Simulation summary

tetragonal Ti2RuAl intermetallic (P4/mmm), at the lattice parameters of Ti2RuCu; r2SCAN; resistivity ρ at 300 K: 41.3 μΩ cm
rock-salt LaTe; r2SCAN; resistivity ρ at 300 K: 30.3 μΩ cm; vs measured: resistivity = 50 μΩ cm (NaCl type)